Calculated properties

gas-phase reaction La(iPr-fmd)3 → La(iPr-fmd)2 + iPr-fmd, iPr-fmd: N,N'-diisopropylformamidinato
functional: PBE0-D3(BJ)
remark: not checked against measurements
enthalpy of bond dissociation at 298 K: 466.4 kJ mol⁻¹
ΔS of reaction at T = 298 K and p = 1 bar: 230 J/(mol K)

gas-phase reaction InMe2(OMe) → InMe2 + OMe
functional: ωB97M(2)//PBE0-D3(BJ)
remark: not checked against measurements
enthalpy of bond dissociation at 298 K: 335.3 kJ mol⁻¹

gas-phase reaction AlMe2(O2CH) → AlMe2 + O2CH
functional: ωB97M(2)//PBE0-D3(BJ)
remark: not checked against measurements
enthalpy of bond dissociation at 298 K: 588.8 kJ mol⁻¹

the gas-phase reaction TaCl4(OiPr) → TaCl3(OiPr) + Cl
functional: ωB97M(2)//PBE0-D3(BJ)
enthalpy of bond dissociation at 298 K: 381.9 kJ mol⁻¹

gas-phase reaction CoCp(CO)(NCMe) → CoCp(NCMe) + CO, NCMe: acetonitrile
functional: r2SCAN-D4//PBE0-D3(BJ)
remark: this method missed its lab check; a ground state's spin is unsure
enthalpy of bond dissociation at 298 K: 169.2 kJ mol⁻¹

gas-phase reaction ReMe(CO)5 → Re(CO)5 + Me
functional: r2SCAN-D4//PBE0-D3(BJ)
enthalpy of bond dissociation at 298 K: 206.6 kJ mol⁻¹

gas-phase reaction MoCl(NH2)4 → MoCl(NH2)3 + NH2
functional: CCSD(T)//PBE0-D3(BJ)
remark: not checked against measurements; a ground state's spin is unsure
enthalpy of bond dissociation at 298 K: 268.6 kJ mol⁻¹

gas-phase reaction TaCl4(NHMe) → TaCl4 + NHMe
functional: PBE0-D3(BJ)
remark: not checked against measurements
enthalpy of bond dissociation at 298 K: 319.2 kJ mol⁻¹
ΔS of reaction at T = 298 K and p = 1 bar: 172 J/(mol K)

gas-phase reaction AlFCl2 → AlCl2 + F
functional: CCSD(T)//PBE0-D3(BJ)
remark: not checked against measurements
enthalpy of bond dissociation at 298 K: 644.3 kJ mol⁻¹

gas-phase reaction TiBr(NMe2)3 → TiBr(NMe2)2 + NMe2
functional: PBE0-D3(BJ)
remark: not checked against measurements
enthalpy of bond dissociation at 298 K: 317.0 kJ mol⁻¹
ΔS of reaction at T = 298 K and p = 1 bar: 212 J/(mol K)

gas-phase reaction SnMeF3 → SnMeF2 + F
functional: r2SCAN-D4//PBE0-D3(BJ)
enthalpy of bond dissociation at 298 K: 468.6 kJ mol⁻¹

gas-phase reaction PMe2(NEtMe) → PMe2 + NEtMe
functional: CCSD(T)//PBE0-D3(BJ)
remark: not checked against measurements
enthalpy of bond dissociation at 298 K: 291.2 kJ mol⁻¹

gas-phase reaction InMe2(Me-amd) → InMe2 + Me-amd, Me-amd: N,N'-dimethylacetamidinato
functional: ωB97M-V//PBE0-D3(BJ)
remark: not checked against measurements
enthalpy of bond dissociation at 298 K: 353.9 kJ mol⁻¹
reaction Gibbs energy, ΔrG, at T = 298 K and p = 1 bar: 297 kJ mol⁻¹
reaction Gibbs energy, ΔrG, at T = 500 K and p = 1 bar: 257 kJ mol⁻¹
reaction Gibbs energy, ΔrG, at T = 700 K and p = 1 bar: 216 kJ mol⁻¹

gas-phase reaction Cd(OiPr)2 → Cd(OiPr) + OiPr
functional: CCSD(T)//PBE0-D3(BJ)
remark: not checked against measurements
enthalpy of bond dissociation at 298 K: 300.3 kJ mol⁻¹

gas-phase reaction Y(NCO)3 → Y(NCO)2 + NCO
functional: r2SCAN-D4//PBE0-D3(BJ)
remark: not checked against measurements
enthalpy of bond dissociation at 298 K: 499.7 kJ mol⁻¹

gas-phase reaction V(NtBu)Et3 → V(NtBu)Et2 + Et
functional: r2SCAN-D4//PBE0-D3(BJ)
enthalpy of bond dissociation at 298 K: 212.6 kJ mol⁻¹

gas-phase reaction Zn(SH)2 → Zn(SH) + SH
functional: ωB97M(2)//PBE0-D3(BJ)
remark: not checked against measurements
enthalpy of bond dissociation at 298 K: 353.1 kJ mol⁻¹

gas-phase reaction WOF4(NHMe2) → WOF4 + HNMe2
functional: PBE0-D3(BJ)
remark: this method missed its lab check
enthalpy of bond dissociation at 298 K: 111.7 kJ mol⁻¹
ΔS of reaction at T = 298 K and p = 1 bar: 167 J/(mol K)

gas-phase reaction CH3I → CH3 + I
functional: PBE0-D3(BJ)
enthalpy of bond dissociation at 298 K: 231.3 kJ mol⁻¹
ΔS of reaction at T = 298 K and p = 1 bar: 122 J/(mol K)

gas-phase reaction Hf(NMe2)4(AsH3) → Hf(NMe2)4 + AsH3
functional: PBE0-D3(BJ)
remark: not checked against measurements; a ligand is only loosely held
enthalpy of bond dissociation at 298 K: 15.7 kJ mol⁻¹
ΔS of reaction at T = 298 K and p = 1 bar: 134 J/(mol K)

the gas-phase reaction HfCl4(NHMe2) → HfCl4 + HNMe2
functional: CCSD(T)//PBE0-D3(BJ)
remark: not checked against measurements
enthalpy of bond dissociation at 298 K: 112.1 kJ mol⁻¹

gas-phase reaction Zr(NMe2)4(py) → Zr(NMe2)4 + pyridine, py: pyridine
functional: ωB97M-V//PBE0-D3(BJ)
remark: not checked against measurements
enthalpy of bond dissociation at 298 K: 60.5 kJ mol⁻¹
reaction Gibbs energy, ΔrG, at T = 298 K and p = 1 bar: 7 kJ mol⁻¹
reaction Gibbs energy, ΔrG, at T = 500 K and p = 1 bar: -31 kJ mol⁻¹
reaction Gibbs energy, ΔrG, at T = 700 K and p = 1 bar: -68 kJ mol⁻¹

gas-phase reaction NiMe2(tmeda) → NiMe2 + tmeda, tmeda: tetramethylethylenediamine
functional: PBE0-D3(BJ)
remark: not checked against measurements; a ground state's spin is unsure
enthalpy of bond dissociation at 298 K: 164.5 kJ mol⁻¹
ΔS of reaction at T = 298 K and p = 1 bar: 231 J/(mol K)

gas-phase reaction Si(nPr)4 → Si(nPr)3 + nPr
functional: CCSD(T)//PBE0-D3(BJ)
enthalpy of bond dissociation at 298 K: 370.6 kJ mol⁻¹

gas-phase reaction Co(CO)2(NO)(NMe3) → Co(CO)2(NO) + NMe3
functional: ωB97M(2)//PBE0-D3(BJ)
remark: this method missed its lab check
enthalpy of bond dissociation at 298 K: 145.3 kJ mol⁻¹

the gas-phase reaction Sr(acac)2 → Sr(acac) + acac, acac: acetylacetonato
functional: ωB97M-V//PBE0-D3(BJ)
remark: not checked against measurements
enthalpy of bond dissociation at 298 K: 495.0 kJ mol⁻¹
reaction Gibbs energy, ΔrG, at T = 298 K and p = 1 bar: 436 kJ mol⁻¹
reaction Gibbs energy, ΔrG, at T = 500 K and p = 1 bar: 392 kJ mol⁻¹
reaction Gibbs energy, ΔrG, at T = 700 K and p = 1 bar: 350 kJ mol⁻¹

gas-phase reaction Sc(dmp)3 → Sc(dmp)2 + dmp, dmp: 3-dimethylaminopropyl
functional: ωB97M-V//PBE0-D3(BJ)
remark: not checked against measurements; the functionals disagree widely
enthalpy of bond dissociation at 298 K: 335.6 kJ mol⁻¹
reaction Gibbs energy, ΔrG, at T = 298 K and p = 1 bar: 262 kJ mol⁻¹
reaction Gibbs energy, ΔrG, at T = 500 K and p = 1 bar: 211 kJ mol⁻¹
reaction Gibbs energy, ΔrG, at T = 700 K and p = 1 bar: 162 kJ mol⁻¹

gas-phase reaction MoCl3 → MoCl2 + Cl
functional: r2SCAN-D4//PBE0-D3(BJ)
enthalpy of bond dissociation at 298 K: 393.8 kJ mol⁻¹

gas-phase reaction GeCl3(NEtMe) → GeCl2(NEtMe) + Cl
functional: ωB97M(2)//PBE0-D3(BJ)
enthalpy of bond dissociation at 298 K: 374.6 kJ mol⁻¹

gas-phase reaction Ag(Me-amd) → Ag + Me-amd, Me-amd: N,N'-dimethylacetamidinato
functional: ωB97M(2)//PBE0-D3(BJ)
remark: not checked against measurements
enthalpy of bond dissociation at 298 K: 198.1 kJ mol⁻¹

gas-phase reaction SeH(NEt2) → SeH + NEt2
functional: PBE0-D3(BJ)
remark: not checked against measurements
enthalpy of bond dissociation at 298 K: 191.8 kJ mol⁻¹
ΔS of reaction at T = 298 K and p = 1 bar: 164 J/(mol K)

gas-phase reaction InCl2I → InClI + Cl
functional: ωB97M-V//PBE0-D3(BJ)
remark: not checked against measurements
enthalpy of bond dissociation at 298 K: 358.3 kJ mol⁻¹
reaction Gibbs energy, ΔrG, at T = 298 K and p = 1 bar: 317 kJ mol⁻¹
reaction Gibbs energy, ΔrG, at T = 500 K and p = 1 bar: 288 kJ mol⁻¹
reaction Gibbs energy, ΔrG, at T = 700 K and p = 1 bar: 258 kJ mol⁻¹